[DD-r2SCAN] 4H-SiC, complex of substitutional B on the C site and substitutional P on the Si site (BC–PSi), in its lowest form at each charge (remark: not checked against measurements): algebraically smallest eigenvalue of P_ij, the elastic dipole tensor, in the 0 charge state (positive if the crystal expands) = 3.4 eV, intermediate eigenvalue of the elastic dipole tensor in charge state 0 (positive for lattice expansion) = 3.4 eV, highest principal component of the elastic dipole tensor, P_max (charge state 0, positive for expansion of the host) = 3.8 eV
[DFT (PBEsol)] Ag (space group Fm-3m), [001] step on the (110) surface, unreconstructed, one layer high, from the vicinal (650) surface with terraces 15.8 Å wide: drop in ledge energy per repeat length on geometry optimization = 25 meV, total coordination deficit per step period relative to the terraces (r_cut = 3.44 Å) = 1, periodicity L along the step direction = 4.06 Å, height difference between adjacent terraces = 1.43 Å
[TASK on r2SCAN+rVV10 geometries] 2H-MoS2 (P63/mmc) with a substitutional As_S density of 3.7×10²⁰ cm⁻³ (1% of the S sublattice), bulk layered crystal, periodic array of neutral dopants, at the undoped r2SCAN+rVV10 lattice, no spin-orbit coupling (remark: the same calculation in HSE06 missed its lab check): hole optical effective mass = 0.772 m_e, unscreened plasma frequency = 0.812 eV
[harmonic transition-state theory on rev-vdW-DF2] the reaction Si(CH3)3* → Si(CH3)2* + CH3* on W(110) (remark: this method missed its lab check on barriers): base-10 logarithm of the forward reaction rate constant in s⁻¹ at 200 °C = 8.3, base-10 logarithm of the forward reaction rate constant in s⁻¹ at 300 °C = 9.2, base-10 logarithm of the forward reaction rate constant in s⁻¹ at 400 °C = 9.8, log10 of the reverse rate coefficient in s⁻¹ per surface site at 300 °C, for unit coverages of the reacting species = 3.9
[ωB97M-V//ωB97X-D3(BJ)] dissociation of gas-phase TiF3(OH)⁺ into TiF2(OH)⁺ and F (remark: not checked against measurements): dissociation energy at 0 K = 2.25 eV
[r2SCAN meta-GGA] low-density non-crystalline InGaZnO4 (mass density 4.75 g/cm³), In atom (bonded to 5 O; 3.70 Å from the defect) at an O vacancy holding one H (charge +1; as H on metal; the missing O was bonded to 3 In; nearest metals In at 2.2 Å, In at 2.2 Å, In at 3.0 Å, Zn at 3.2 Å and In at 3.7 Å) (remark: such values missed their lab check, which had only other elements; a learned potential made the glass): QCC C_Q for In-115 = 263 MHz, electric field gradient asymmetry parameter = 0.63
[scalar-relativistic ωB97M-V] pair of neutral Mg and Zn atoms in vacuum, lowest electronic state found, head-on collision, by centre-of-mass energy (remark: not checked against measurements): minimum internuclear distance at a collision energy of 1 eV = 2.296 Å, minimum internuclear distance at a collision energy of 3 eV = 1.931 Å, minimum internuclear distance at a collision energy of 10 eV = 1.514 Å, minimum internuclear distance at a collision energy of 30 eV = 1.169 Å, minimum internuclear distance at a collision energy of 100 eV = 0.887 Å, minimum internuclear distance at a collision energy of 300 eV = 0.667 Å
[PBE0-D3(BJ)//ωB97X-D3(BJ)] gaseous GaEt2Cl, name: chlorodiethylgallium (remark: not checked against measurements): adiabatic IE = 8.55 eV, adiabatic electron affinity = 0.50 eV, negative-ion vertical detachment energy = 1.48 eV